First-principles data

r2SCAN+U gives VPoCl6 (#162) a net magnetic moment μ of 0.00 μ_B/atom.

DFT (r2SCAN) gives Cu6Fe2SnS8 (#115) a net magnetic moment μ of 0.00 μ_B/atom.

r2SCAN+rVV10 predicts that BiInSe3 (#160) has a net magnetic moment μ of 0.00 μ_B/atom.

DFT-PBE gives CuCr2S4 (Pbam) a net magnetic moment μ of 0.73 μ_B/atom. In the lab, CuCr2S4 (spinel, Fd-3m) shows a saturation moment per atom of 0.71 μB.